Simulation summary

Task: estimate the r2SCAN result for cubic Al4PAs3 (#215) (under uniaxial strain of -2% in the [001] direction).
Answer: energy relative to the unstrained cell 2.306 meV/atom and uniaxial stress, positive in tension -1.596 GPa

Q: What does Tersoff (force field) give for 2H-SiC (P63mc) (+1% biaxial strain in the (0001) plane)?
A: The energy relative to the unstrained cell is 3.751 meV/atom and the mean in-plane stress, positive in tension is 5.845 GPa.

Q: What does MACE-MPA-0 (machine-learned potential) give for hexagonal Ti3Co3GeSi2 (#189) (under biaxial strain of -0.8% in the (0001) plane)?
A: The energy relative to the unstrained cell is 0.963 meV/atom and the mean in-plane stress, positive in tension is -1.489 GPa.

Q: What does r2SCAN+rVV10 give for In3GaTe2Se2 (P3m1) (-3.6% biaxial strain in the (0001) plane, other dimensions held)?
A: The energy relative to the unstrained cell is 23.52 meV/atom and the mean in-plane stress, positive in tension is -3.638 GPa.